{"formula": "C3GeSi3Sn", "sg": "P3m1", "xc": "GGA-PBE", "atomic volume [Å^3/atom]": 14.3}